Computed values

amorphous InGaZnO_x (In/Ga/Zn molar ratio 5/1/3), Zn atom (bonded to 4 O; to 5 O without the defect; 2.96 Å from the defect) at interstitial H (charge -1; as a hydroxyl; nearest metals Zn at 2.6 Å, In at 2.6 Å, Zn at 3.0 Å, In at 3.0 Å and In at 3.2 Å) by r2SCAN meta-GGA (remark: such values missed their lab check; a learned potential made the glass; it may ionize in a larger cell; metals trap two of the electrons, and in HSE06 such forms are almost never as stable as charge +1; includes a lasting rearrangement of the glass) → ⁶⁷Zn NMR quadrupolar coupling parameter C_Q 33.5 MHz, EFG asymmetry parameter η 0.21
amorphous In-Zn mixed oxide with a molar In-to-Zn ratio of 1:3, Zn atom (bonded to 4 O at 1.93 to 1.98 Å) (the lower in coupling of 2 such), quenched, defect-free, sample ID 2 by r2SCAN with semicore states (remark: such values missed their lab check; a learned potential made the glass) → ⁶⁷Zn NMR quadrupolar coupling parameter C_Q -12.3 MHz
amorphous InGaZnO4 (cooled at 3 K/ps), Zn atom (bonded to 4 O; 2.43 Å from the defect) at interstitial H (charge -1; as H on metal; nearest metals Ga at 1.6 Å, Zn at 2.0 Å, Zn at 2.4 Å, Ga at 3.1 Å and Zn at 3.1 Å) by LAK on r2SCAN geometries (remark: such values missed their lab check; a learned potential made the glass; usually not the lowest form at this charge) → ⁶⁷Zn NMR quadrupolar coupling parameter C_Q 22.0 MHz
amorphous InGaZnO_x (In/Ga/Zn molar ratio 1/3/6), Zn atom (bonded to 4 O at 1.89 to 2.05 Å), quenched, defect-free, sample ID 3 by LAK on r2SCAN geometries (remark: such values missed their lab check; a learned potential made the glass) → ⁶⁷Zn NMR quadrupolar coupling parameter C_Q 15.1 MHz
amorphous InGaZnO_x (In/Ga/Zn molar ratio 2/1/1), Zn atom (bonded to 5 O at 1.97 to 2.19 Å), quenched, defect-free, sample ID 7 by r2SCAN with semicore states (remark: such values missed their lab check; a learned potential made the glass) → ⁶⁷Zn NMR quadrupolar coupling parameter C_Q 22.2 MHz
amorphous InGaZnO_x (In/Ga/Zn molar ratio 1/1/2), Zn atom (bonded to 5 O at 2.01 to 2.18 Å), quenched, defect-free, sample ID 3 by r2SCAN with semicore states (remark: such values missed their lab check; a learned potential made the glass) → ⁶⁷Zn NMR quadrupolar coupling parameter C_Q 16.1 MHz
amorphous Ga-Zn mixed oxide with a molar Ga-to-Zn ratio of 1:5, Zn atom (bonded to 4 O; to 5 O without the defect; 3.90 Å from the defect) at an O vacancy holding two H (charge +2; as one H on metal and a hydroxyl; the missing O was bonded to 2 Ga and 1 Zn; nearest metals Ga at 1.4 Å, Zn at 1.9 Å, Ga at 2.3 Å, Zn at 3.6 Å and Zn at 3.6 Å) by HSE06 on r2SCAN geometries (remark: such values missed their lab check; a learned potential made the glass; includes a lasting rearrangement of the glass) → ⁶⁷Zn NMR quadrupolar coupling parameter C_Q 25.7 MHz
amorphous In-Zn mixed oxide with a molar In-to-Zn ratio of 1:5, Zn atom (bonded to 4 O at 1.92 to 2.04 Å), quenched, defect-free, sample ID 1 by LAK on r2SCAN geometries (remark: such values missed their lab check; a learned potential made the glass) → ⁶⁷Zn NMR quadrupolar coupling parameter C_Q -21.3 MHz